According to DFT (r2SCAN), Li$_{2}$CuPO$_{4}$ (Pmn2$_{1}$) has a total magnetic moment per atom of 0.00 μB/atom. At the DFT (r2SCAN) level, SrPtO$_{3}$ (Pnma) shows an E$_{form}$ of -1.66 eV/atom. According to r2SCANh, Cd$_{8}$GaP$_{15}$ (P1) has a calculated E$_{gap}$ with SO coupling of 0.97 eV, a density ρ of 4.22 g/cm³ and an energy above the convex hull of competing phases of 79 meV/atom. According to DFT (r2SCAN), the (112) VIr$_{4}$Be$_{3}$ surface (Pmmn) has a surface energy per unit area of 2.99 J/m2. According to DFT (r2SCAN), Co2Ni3P3 (I-4m2) has a calculated band gap of 0.00 eV. At the DFT (r2SCAN) level, a neutral N vacancy in chalcopyrite BeSiN2 (I-42d) shows a change in net magnetic moment per vacancy of 1 Bohr magnetons. At the hybrid DFT (HSE06) level, Ag$_{2}$BiBrClF$_{3}$ (P$\bar{1}$) shows a calculated lowest direct bandgap of 3.10 eV, a calculated E$_{gap}$ with SO coupling of 3.05 eV, a density ρ of 4.97 g/cm³ and an energy above the convex hull of competing phases of 32 meV/atom. According to DFT (r2SCAN), Ac$_{2}$Pd$_{6}$Si (P$\bar{3}$m1) has a total magnetic moment per atom of 0.00 μB/atom.